- delafossite ScCuO$_2$ (space group No. 166): r2SCAN second-order elastic constant C$_{33}$ 394.0 GPa, second-order elastic constant C$_{44}$ 18.45 GPa, Voigt-Reuss-Hill Poisson ratio ν$_{VRH}$ 0.358